DFT results

reaction Ru(Me-amd)2* → Ru(CH3NC(CH3)NCH2)(Me-amd)* + H* on Ru(10-11), Me-amd: N,N'-dimethylacetamidinate; harmonic transition-state theory on rev-vdW-DF2 (remark: this method missed its lab check on barriers); log10 of the forward rate constant in s⁻¹ (200 °C): 7.2; log10 of the forward rate constant in s⁻¹ (300 °C): 8.2; log10 of the forward rate constant in s⁻¹ (400 °C): 9.0; log10 of the backward rate constant in s⁻¹ (300 °C, per site at unit coverages): 3.9
MoO2Cl2* + Si* → MoO2Cl* + SiCl* over Mo(110) at an Si precoverage of 16.9 per nm², 1.12 nm² cell; harmonic transition-state theory on optB88-vdW//rev-vdW-DF2 (remark: the same calculation in rev-vdW-DF2 missed its lab check on clean surfaces' barriers; the surface itself rearranges; the layer rearranges into a higher form than its reference, and a lower one may exist; a ligand has nearly left the adsorbed molecule); log10 of the forward rate constant in s⁻¹ (200 °C, per site at unit coverages): 3.5; log10 of the forward rate constant in s⁻¹ (300 °C, per site at unit coverages): 5.0; log10 of the forward rate constant in s⁻¹ (400 °C, per site at unit coverages): 6.1